Simulation summary

Formula & System & Method & Remark & Result \\
\hline
CH3CC* on N-precovered Ru(0001), 3.9 N nm⁻² & 1.02 nm² cell & r2SCAN+rVV10//rev-vdW-DF2 & the same calculation in rev-vdW-DF2 missed its lab check on clean surfaces; the search may have missed a lower arrangement of the layer & reaction energy of formation from gaseous CH4 and gaseous H2 3.14 eV; adsorption energy relative to that on the clean surface (positive = destabilized) 0.69 eV \\
interstitial chlorine in amorphous InGaZnO4 & at a site where it rests at charge -1 as a chloride ion, with Cl bonded to Zn at 2.30 Å, Zn at 2.51 Å, Zn at 2.68 Å, Fermi level at the conduction band minimum, against ½Cl2 & HISS & a learned potential made the glass; not checked against measurements; one site in one model & charged-state formation energy (q = -1) -0.83 eV \\
SiH2N(CH3)2 on the (321) surface of molybdenum & - & rev-vdW-DF2 & this method missed its lab check & formation energy (gas-phase reference states: CH4, NH3, SiH4, H2) -1.35 eV \\
Hf(HBr)(NH2)Br* on Hf/N-terminated HfN(100) & - & optB88-vdW//rev-vdW-DF2 & the same calculation in rev-vdW-DF2 missed its lab check; the program warned about an electronic state & energy of formation from Hf(s), HBr(g), NH3(g) and H2(g) -4.16 eV \\
CHCHCHCC* on Al-terminated RuAl(100) & - & RPBE//rev-vdW-DF2 & the same calculation in rev-vdW-DF2 missed its lab check & reaction energy of formation from gaseous CH4 and gaseous H2 8.19 eV \\
CHC(O)O on the (211) surface of rhodium & - & rev-vdW-DF2 & this method missed its lab check & formation energy referenced to gas-phase CH4, H2O and H2 2.49 eV \\
CH2CCCHCHCHCC* on Al/Ir-terminated IrAl(110) & - & r2SCAN+rVV10//rev-vdW-DF2 & the same calculation in rev-vdW-DF2 missed its lab check & reaction energy of formation from gaseous CH4 and gaseous H2 10.69 eV \\
CH3N(C)CH2CH2NC* on Al/Co-terminated CoAl(110) & - & RPBE//rev-vdW-DF2 & the same calculation in rev-vdW-DF2 missed its lab check & formation energy referenced to gas-phase CH4, NH3 and H2 6.96 eV \\
an interstitial O2 molecule in amorphous In-Ga-Zn oxide (In:Ga:Zn = 2:1:2) & mean over sites beside voids, Fermi level at the conduction band minimum, against O2 gas & HISS & a learned potential made the glass; not checked against measurements, and a related check on crystals missed; without dispersion & charged-state formation energy (q = 0) 1.13 eV; charged-state formation energy (q = -1) 0.11 eV; charged-state formation energy (q = -2) -0.57 eV \\
F interstitial in amorphous In-Ga-Zn-O (In:Ga:Zn = 4:2:3) & at a site where it rests at charge -1 as a fluoride ion, with F bonded to Zn at 2.14 Å, In at 2.26 Å, In at 2.30 Å, Fermi level at the conduction band minimum, against ½F2 & DFT-r2SCAN & a learned potential made the glass; not checked against measurements; one site in one model & charged-state formation energy (q = -1) -3.43 eV \\
adsorbed Mo(NH3)Br2 on β-phase Mo2N(001) with a mixed Mo–N termination & - & RPBE//rev-vdW-DF2 & the same calculation in rev-vdW-DF2 missed its lab check; some starts fell apart, so it may be short-lived & energy of formation from Mo(s), HBr(g), NH3(g) and H2(g) -2.71 eV \\
V_O containing one H in amorphous In_1Ga_1Zn_4O_x & mean over sites, Fermi level at the conduction band minimum, against ½O2 and ½H2 & DFT-r2SCAN & a learned potential made the glass; not checked against measurements; some of its traps are shallow in r2SCAN, and may ionise in a larger cell & charged-state formation energy (q = -1) 4.87 eV \\
O interstitial in amorphous In-Ga-Zn-O (In:Ga:Zn = 2:1:1) & at a site where it rests at charge 0 as a peroxide ion, with O bonded to Ga at 1.87 Å, In at 2.22 Å, and O bonded to Zn at 2.12 Å, In at 2.13 Å, In at 2.50 Å, Fermi level at the conduction band minimum, against ½O2 & HSE06 (relaxed in HSE06) & a learned potential made the glass; not checked against measurements, and a related check on crystals missed; one site in one model; includes a lasting rearrangement of the glass & charged-state formation energy (q = -1) 0.59 eV; charged-state formation energy (q = -2) -0.74 eV \\
CHCHCCHCH on the silicon-terminated (021) surface of C49-phase TiSi2 (lattice parameters a < c < b) & - & RPBE//rev-vdW-DF2 & the same calculation in rev-vdW-DF2 missed its lab check & reaction energy of formation from gaseous CH4 and gaseous H2 6.38 eV \\
CCO adsorbed on Ir(111) precovered with 3.9 CO per nm² & 1.03 nm² cell & optB88-vdW//rev-vdW-DF2 & the same calculation in rev-vdW-DF2 missed its lab check on clean surfaces & formation energy referenced to gas-phase CH4, H2O and H2 2.87 eV; adsorption energy relative to that on the clean surface (positive = destabilized) 0.17 eV \\
single N-for-O substitution in an amorphous oxide with cation composition In:Ga:Zn = 2:2:1 & at an O site originally bonded to In at 2.05 Å, In at 2.07 Å, In at 2.14 Å, Fermi level at the conduction band minimum, against ½N2 and ½O2 & DD-PBE0 & a learned potential made the glass; not checked against measurements, and a related check on crystals missed; a single hole may be bound too weakly; one site in one model & charged-state formation energy (q = 0) 4.70 eV \\